Computed values

According to RPBE//r2SCAN+rVV10, the reaction SbH3(g) → SbH2* + H* (dissociative adsorption; SbH2 goes to the Ge atom and H to the Si atom) at neighbouring atoms of two dimers in one row (bare Si and bare Ge) on 2×1-reconstructed clean Si(001) (2.36 nm² surface cell) (remark: not checked against measurements) has an energy of the product relative to the separated reactants of -1.32 eV.
According to DFT-HSE06, the point defect V_La in hexagonal lanthanum sesquioxide in No. 164 (total magnetic moment 1 μB for q = -2 and 0 μB for q = -3) (remark: one charge is never the lowest (negative U)) has a triple acceptor level (3-/2-) above Ev of 0.96 eV and a triple acceptor level (3-/2-) below Ec of 4.28 eV.
At the HSE06 (relaxed in HSE06) level, N_O in amorphous In-Ga-Zn-O (In:Ga:Zn = 10:1:1) (threefold O site in the pristine host, with Ga at 1.87 Å and In at 2.19 and 2.31 Å) (remark: a learned potential made the glass; not checked against measurements, and a related check on crystals missed; one site in one model) shows an effective electron–electron correlation energy U of 0.60 eV.
According to HISS, an O vacancy with added H near the interface of amorphous HfO2 on amorphous In3GaZn2O8 (1.2 Å into the amorphous In3GaZn2O8 from interface 1) (remark: one site in one model; shallow levels aren't counted; the passivant doesn't stay bonded at the defect; a nearby site is lower; a lower state of another sort isn't counted; includes a wider rearrangement of the stack; its depth differs with its charge) has an equilibrium trap charge state with EF at Ev of a-In3GaZn2O8 of 3 e and a thermodynamically stable charge state for EF at the a-In3GaZn2O8 CBM of 1 e.
At the ωB97X-D3(BJ) level, the protolytic ligand substitution of TaF5(g) with HN(CH3)2(g) that produces Ta(N(CH3)2)F4(g) and releases HF(g) shows a ΔS‡(298 K, 1 bar) relative to separated reactants on the singlet surface of -148.6 J/(mol K) and a ZPE(TS) − ΣZPE(isolated reactants) for the singlet path of -2.8 kJ mol⁻¹.
At the scalar-relativistic r2SCAN level, an isolated system of one neutral tin atom and one neutral thallium atom (head-on impact, CM-frame energies, lowest electronic state obtained) (remark: not checked against measurements; lacks spin-orbit coupling, which matters here) shows a classical turning point at 1 eV of 2.151 Å, a classical turning point at 3 eV of 2.026 Å, a classical turning point at 10 eV of 1.805 Å, a classical turning point at 30 eV of 1.563 Å and a classical turning point at 100 eV of 1.285 Å.
According to RPBE, a single Ru adatom at an A step (with a square microfacet), with Sn in every third site of its edge, of Ru(0001) (remark: the adatom is metastable, as it's lower once it enters or rearranges the surface; functionals disagree on its spin; the added element's arrangement is assumed) has an adatom energy at the step bottom relative to the terrace of -1.005 eV.
According to r2SCAN with HSE06 band edges + a hydrogenic model with r2SCAN's band mass, the point defect As_Si in β-moly disilicide (remark: an unsure finite-size correction; this method missed its lab check) has a donor level (0/+) above Ev of 0.54 eV and a donor ionization energy (0/+) of 0.00 eV.
According to ωB97M-V without VV10//ωB97X-D3(BJ), gaseous BCl2I (name: dichloroiodoborane) has a net dipole moment of 0.06 D.
At the rev-vdW-DF2 level, the band of the torsion of OH bonded to Hf (one mode per cell) at the reacting site before the step O-H* + HfCl4 → O-HfCl3* + HCl on OH-covered monoclinic HfO2(-111) (2.3 terminal OH nm⁻², 2.3 bridging OH nm⁻²) (cell area 1.3 nm²) (remark: such values missed their lab check in r2SCAN+rVV10) shows a harmonic vibrational frequency of 519 cm-1.
According to rev-vdW-DF2, the reaction CH3CCHC* → CH2CCHC* + H* on Al-terminated θ-CuAl2(001) (remark: this method missed its lab check; the surface itself rearranges) has a barrier height from the adsorbed reactant to the transition state of 1.01 eV.
At the optB88-vdW//rev-vdW-DF2 level, MoOCl4* dissociation to MoOCl3* + Cl* on H/Mo(321) with 10.8 H atoms/nm² (surface cell area 1.11 nm²) (remark: the same calculation in rev-vdW-DF2 missed its lab check on clean surfaces' barriers) shows a TS energy vs. gas-phase reactant of -4.97 eV and a difference in gas-referenced transition-state energy between the covered and clean surfaces (covered − clean) of 1.74 eV.